Compound & System & Theory & Remark & ¹¹⁵In quadrupolar coupling constant C_Q [MHz] & Asymmetry parameter η of the electric field gradient tensor \\
\hline
underdense amorphous InGaZnO4 of density 5.24 g/cm³ & In atom (bonded to 5 O at 2.08 to 2.16 Å), undefected host, quenched structure no. 4 & r2SCAN meta-GGA & such values missed their lab check, which had only other elements; a learned potential made the glass & 117 & 0.66 \\